Task: estimate the r2SCAN+rVV10 shifted to the HSE06 gap result for RbGe2Cl5 [Cmcm].
Answer: a-axis refractive index at 589 nm 2.71, n (E ∥ b, λ = 589 nm) 2.00 and refractive index n_c at 589 nm 2.26

Task: estimate the r2SCAN result for Ca11Al14O32 [C2].
Answer: elastic stiffness C11 161 GPa, elastic stiffness C12 64.3 GPa, elastic stiffness C13 68.1 GPa, elastic stiffness C22 172 GPa, elastic stiffness C23 58.6 GPa and elastic stiffness C33 165 GPa

Q: What does HSE06 give for ScCoPdSn [F-43m]?
A: The calculated VBM–CBM gap is 0.00 eV.

Q: What does r2SCAN give for Fe3PdSb8 [P2/m]?
A: The N(E_F) including spin-orbit coupling is 0.18 per eV per atom.